First-principles data

- CuNa2LiSe2 in P-6m2, Se-site As (AsSe) (next to 3 Cu), substituted fraction x = 1/18: DFT (PBEsol) unit cell dimension a 4.135 Å, c 7.987 Å, average distance from the dopant site to its 3 nearest neighbors 2.337 Å, lattice volume change on a per-atom basis 0.365 %